Computed values

crystal & symmetry & case & method & result \\
\hline
Hf6O & P-31m, trigonal & - & DFT-HSE06 & density of states N(E) averaged over approximately E_F ± 0.2 eV 0.372 states/eV per atom \\
Si3C & Pmn21, orthorhombic & ε_biax = -1.5% in the (100) plane, all other strains zero & DFT-r2SCAN & density of states N(E) averaged over approximately E_F ± 0.2 eV 0.058 states/eV per atom; strain energy 8.058 meV per atom; mean in-plane normal stress in the tension-positive convention -6.000 GPa \\
PdCd & Pm-3m, cubic & using the PdIn cell parameters & LAK & density of states N(E) averaged over approximately E_F ± 0.2 eV 0.407 states/eV per atom \\
Zr2TiVN4 & P3m1, trigonal & - & DFT-r2SCAN & density of states N(E) averaged over approximately E_F ± 0.2 eV 0.520 states/eV per atom \\